Calculated properties

## cubic Co7Ge2 [Im-3m, no. 229], double counting: fixed, bands: r2scan, kelvin: 600
r²SCAN+DMFT at 600 K with a fixed double counting results
magnetic ions' share of the states at the poorer edge of the gap by DMFT, taken as 0 if there is no gap or a wide band sets it: 0.00 %

## orthorhombic WCoB [Pnma, no. 62]
r2SCAN results
formation energy: -0.37 eV per atom

## trigonal VMn2 [P-3m1, no. 164]
r2SCAN results
formation energy: -0.09 eV per atom

## orthorhombic MnCo2B [Amm2, no. 38]
r2SCAN results
net magnetic moment: 0.00 μB per atom

## rhombohedral Fe8Si(5-4-13) surface [R-3, no. 148]
r2SCAN results
work function: 4.05 eV

## monoclinic Ti2MoAs5 [Cm, no. 8]
r²SCAN+rVV10 results
formation energy: -0.63 eV per atom

## trigonal CoGaNbO6 [P321, no. 150]
r²SCAN+U results
density: 5.94 g/cm³
energy above competing phases: 145 meV/atom

## CsKCu4F12 [I-4m2], (103) surface
r2SCAN results
surface energy: 0.50 J/m²

## orthorhombic Sr5Bi6NiO12Cl6 [Amm2, no. 38]
r²SCAN+rVV10 results
volume: 19.1 Å³ per atom

## V5Mn4Al2Si [P-3m1]
r2SCAN results
density: 5.86 g/cm³
energy above competing phases: 72 meV/atom
cohesive energy: 4.35 eV/atom
states at Fermi level: 0.20 per eV per atom

## MgMoO3 [Pnma], transition: Néel
HSE06 fit to orders results
mean-field Néel temperature by the fit to orders in HSE06: 298 K
Curie-Weiss temperature by the fit to orders in HSE06: 147 K
magnon bandwidth by the fit to orders in HSE06: 149 meV
magnon speed by the fit to orders in HSE06: 11.5 km/s

## orthorhombic Ti4GaB7 [Cmmm, no. 65], no spin
r2SCAN results
formation energy: -0.98 eV per atom